{"formula": "CaF2", "sg": "Fm-3m", "case": "Y_{Ca}–La_{Ca} center", "xc": "hybrid DFT (HSE06)", "remark": "the host may rearrange around La_Ca–Y_Ca(0)", "E_b (positive means attraction) for neutral pair from neutral constituents [eV]": 1.06}
{"formula": "monoclinic HfO2", "sg": "P21/c", "case": "Ba on Hf's site next to F on O's site", "xc": "DFT (r2SCAN)", "remark": "the host may rearrange around Ba_Hf–F_O(+1); the host may rearrange around Ba_Hf(0)", "E_b (positive means attraction) for Ba_{Hf}[0] + F_{O}[+] → (Ba_{Hf}–F_{O})[+] [eV]": 0.63}
{"formula": "monoclinic ZrO2", "sg": "P2_1/c", "case": "Ti_{Zr}–Sc_{Zr} center", "xc": "hybrid DFT (HSE06)", "E_b (positive means attraction) for Fermi energy at mid-gap [eV]": 0.10, "E_b (positive means attraction) for Fermi energy at the conduction band edge [eV]": -0.26, "E_b (positive means attraction) for neutral pair from neutral constituents [eV]": 0.08}
{"formula": "4H-SiC", "sg": "P6_3mc", "case": "N_{i}–N_{i} center", "xc": "hybrid DFT (HSE06)", "remark": "the host may rearrange around N_i–N_i(+2); N_i can rearrange into a lower defect", "E_b (positive means attraction) for N_{i}[+] + N_{i}[+] → (N_{i}–N_{i})[2+] [eV]": 3.78}
{"formula": "zinc-blende GaAs", "sg": "F-43m", "case": "Si on As's site next to Sn on Ga's site", "xc": "DFT (r2SCAN)", "E_b (positive means attraction) for Si_{As}[−] + Sn_{Ga}[+] → (Si_{As}–Sn_{Ga})[0] [eV]": 0.51}
{"formula": "rutile TiO2", "case": "H_{i}–Nb_{Ti} center", "xc": "DFT (r2SCAN)", "remark": "sensitive to the host's soft mode", "E_b (positive means attraction) for Nb_{Ti}[+] + H_{i}[+] → (Nb_{Ti}–H_{i})[2+] [eV]": -0.01}
{"formula": "hexagonal La2O3", "sg": "P-3m1", "case": "Y_{La}–Ge_{La} center", "xc": "hybrid DFT (HSE06)", "E_b (positive means attraction) for Fermi level at the host's own trapped hole's level [eV]": 0.04, "E_b (positive means attraction) for Fermi energy at mid-gap [eV]": 0.18, "E_b (positive means attraction) for neutral pair from neutral constituents [eV]": 0.09}
{"formula": "2H-WSe2", "sg": "P6_3/mmc", "case": "P_{Se}–Cl_{Se} center", "xc": "hybrid DFT (HSE06)", "E_b (positive means attraction) for Cl_{Se}[+] + P_{Se}[−] → (Cl_{Se}–P_{Se})[0] [eV]": 0.50}
{"formula": "cubic Y2O3", "case": "F_{O}–Al_{Y} center", "xc": "DFT (r2SCAN)", "E_b (positive means attraction) for Al_{Y}[+] + F_{O}[+] → (Al_{Y}–F_{O})[2+] [eV]": 0.29, "E_b (positive means attraction) for Al_{Y}[0] + F_{O}[+] → (Al_{Y}–F_{O})[+] [eV]": 0.53, "E_b (positive means attraction) for Al_{Y}[0] + F_{O}[0] → (Al_{Y}–F_{O})[0] [eV]": 0.63, "E_b (positive means attraction) for Al_{Y}[0] + F_{O}[−] → (Al_{Y}–F_{O})[−] [eV]": 0.55}
{"formula": "GaN", "case": "Sn_{Ga}–Fe_{Ga} center", "xc": "hybrid DFT (HSE06)", "E_b (positive means attraction) for Fermi energy at the valence band edge [eV]": 0.01, "E_b (positive means attraction) for Fermi energy at mid-gap [eV]": 0.01, "E_b (positive means attraction) for Fermi energy at the conduction band edge [eV]": 0.52, "E_b (positive means attraction) for neutral pair from neutral constituents [eV]": 0.96}
{"formula": "tungstenite (WS2)", "sg": "P6_3/mmc", "case": "O_{S}–C_{S} center", "xc": "hybrid DFT (HSE06)", "remark": "C_S–O_S(0) has its parts in two layers", "E_b (positive means attraction) for Fermi energy at the valence band edge [eV]": 0.00, "E_b (positive means attraction) for neutral pair from neutral constituents [eV]": 0.00}
{"formula": "ordered Hf0.5Zr0.5O2", "sg": "Pc", "case": "Sc_{Hf}–Ga_{Hf} center, compositionally ordered alloy", "xc": "DFT (r2SCAN)", "remark": "Ga_Hf–Sc_Hf(-4) can rearrange into a lower defect; some electrons of Ga_Hf–Sc_Hf(-4) may be the host's own; the host may rearrange around Ga_Hf–Sc_Hf(-4); some electrons of Ga_Hf(-3) may be the host's own; the host may rearrange around Ga_Hf(-3)", "E_b (positive means attraction) for Ga_{Hf}[3−] + Sc_{Hf}[−] → (Ga_{Hf}–Sc_{Hf})[4−] [eV]": -0.29}
{"formula": "α-quartz GeO2", "case": "v_{O}–P_{Ge} center", "xc": "hybrid DFT (HSE06)", "remark": "the host may rearrange around P_Ge(-1)", "E_b (positive means attraction) for P_{Ge}[−] + v_{O}[0] → (P_{Ge}–v_{O})[−] [eV]": 0.02}
{"formula": "ZnO", "case": "H_{i}–In_{Zn} center", "xc": "PBE0", "E_b (positive means attraction) for In_{Zn}[+] + H_{i}[+] → (In_{Zn}–H_{i})[2+] [eV]": -0.52}
{"formula": "InGaZnO4", "sg": "P2/m", "case": "W on In's site next to a vacancy of In, an ordered alloy", "xc": "hybrid DFT (HSE06)", "remark": "W_In(+3) may not be converged; the host may rearrange around v_In(0)", "E_b (positive means attraction) for Fermi energy at the valence band edge [eV]": 0.65}
{"formula": "β-Si3N4", "sg": "P63/m", "case": "C on N's site next to a vacancy of N", "xc": "DFT (r2SCAN)", "E_b (positive means attraction) for C_{N}[+] + v_{N}[+] → (C_{N}–v_{N})[2+] [eV]": 0.30, "E_b (positive means attraction) for C_{N}[−] + v_{N}[+] → (C_{N}–v_{N})[0] [eV]": 1.18, "E_b (positive means attraction) for C_{N}[−] + v_{N}[0] → (C_{N}–v_{N})[−] [eV]": 0.54, "E_b (positive means attraction) for C_{N}[−] + v_{N}[−] → (C_{N}–v_{N})[2−] [eV]": -0.19, "E_b (positive means attraction) for C_{N}[−] + v_{N}[2−] → (C_{N}–v_{N})[3−] [eV]": -0.75}
{"formula": "alpha-quartz SiO2", "sg": "P3_221", "case": "C_{Si}–B_{Si} center", "xc": "hybrid DFT (HSE06)", "remark": "some electrons of C_Si(-2) may be the host's own; the host may rearrange around C_Si(-2)", "E_b (positive means attraction) for Fermi energy at the conduction band edge [eV]": -0.49}
{"formula": "α-Al2O3", "case": "La_{Al}–F_{O} center", "xc": "hybrid DFT (HSE06)", "remark": "some electrons of F_O–La_Al(-2) may be the host's own", "E_b (positive means attraction) for Fermi energy at the conduction band edge [eV]": 2.23}
{"formula": "β-Ga2O3", "sg": "C2/m", "case": "Ge_{Ga}–Ca_{Ga} center", "xc": "hybrid DFT (HSE06)", "E_b (positive means attraction) for Fermi level at the host's own trapped hole's level [eV]": 0.02, "E_b (positive means attraction) for Fermi energy at mid-gap [eV]": 0.50, "E_b (positive means attraction) for Fermi energy at the conduction band edge [eV]": 0.50, "E_b (positive means attraction) for neutral pair from neutral constituents [eV]": 3.92}
{"formula": "zircon (ZrSiO4)", "case": "Y_{Zr}–N_{O} center", "xc": "PBE0", "E_b (positive means attraction) for N_{O}[+] + Y_{Zr}[−] → (N_{O}–Y_{Zr})[0] [eV]": 0.36, "E_b (positive means attraction) for N_{O}[0] + Y_{Zr}[−] → (N_{O}–Y_{Zr})[−] [eV]": -0.18, "E_b (positive means attraction) for N_{O}[−] + Y_{Zr}[−] → (N_{O}–Y_{Zr})[2−] [eV]": -0.67}
{"formula": "GaSb", "case": "H_{i}–Si_{Sb} center", "xc": "DFT (r2SCAN)", "E_b (positive means attraction) for Si_{Sb}[−] + H_{i}[+] → (Si_{Sb}–H_{i})[0] [eV]": 0.83}
{"formula": "c-In2O3", "case": "H_{i}–Mo_{In} center", "xc": "hybrid DFT (HSE06)", "E_b (positive means attraction) for Fermi level at the host's own trapped hole's level [eV]": -0.84, "E_b (positive means attraction) for Fermi energy at mid-gap [eV]": -0.84, "E_b (positive means attraction) for Fermi energy at the conduction band edge [eV]": -0.26, "E_b (positive means attraction) for neutral pair from neutral constituents [eV]": -0.26}
{"formula": "diamond cubic Si", "sg": "Fd-3m", "case": "Se on Si's site next to interstitial N", "xc": "hybrid DFT (HSE06)", "E_b (positive means attraction) for Se_{Si}[+] + N_{i}[0] → (Se_{Si}–N_{i})[+] [eV]": 1.69}
{"formula": "Si2N2O", "sg": "Cmc2_1", "case": "v_{Si}–F_{O} center", "xc": "hybrid DFT (HSE06)", "remark": "the host may rearrange around v_Si(-2); v_Si can rearrange into a lower defect", "E_b (positive means attraction) for F_{O}[+] + v_{Si}[2−] → (F_{O}–v_{Si})[−] [eV]": 3.75}